Q: What does optB88-vdW give for triclinic MgAg₂SiS₄ (space group P1)?
A: The mean electron effective mass is 0.22 electron masses.